Formula & Symmetry & System & Method & Remark & Result & experiment \\
\hline
PrHoAl₄ & Immm & - & DFT-r2SCAN & 4f moments left out & net spin moment 0.00 μB per atom & Ho0.5Pr0.5Al2 (alloy): saturation moment per atom 1.13 μB (4.2 K) \\
crystal of GaSb with zinc doping of 10^19.7 per cm³, thermally annealed at 375 °C following 700 °C growth at anion share 0.5 under hydrogen at 10^−2.5 bar & - & - & VASP (PBEsol) & in holes, at the solubility limit & log10 of the doping limit per cubic centimeter 20.69 & - \\
LaPdAs & P6₃/mmc & - & r²SCAN+rVV10 & - & E_f -1.40 eV/atom & - \\
Mg₂Zr₅C₄N₂ & R3̄m & - & DFT-r2SCAN & - & E_f -1.08 eV/atom & - \\
BaAu₂SnS₄ & I222 & - & DFT-HSE06 & - & calculated band gap 1.51 eV & - \\
ThCoSb & Pnma & spin-restricted & DFT-r2SCAN & - & calculated E_g^dir 0.51 eV & - \\
CsIr2P2 & I4/mmm & (001) surface & r²SCAN+rVV10 & - & E_vac − E_F 1.60 eV & - \\
Si: silicon with 1 C, 2 N and 1 H added, and 1 Si removed, in charge state +1, structure 9fe6ea & - & - & our DFT code (PBEsol) & - & energy relative to the starting structure -2.01 eV & - \\